DFT results

Calculations on VCrSe4 (Imma, #74) (at a pressure of 0.5 GPa) with DFT-HSE06 yield a calculated energy band gap of 0.00 eV. With DFT-PBE, we obtain for WMoO6 (P4/mmm) (at 4 GPa) a calculated energy band gap of 0.00 eV.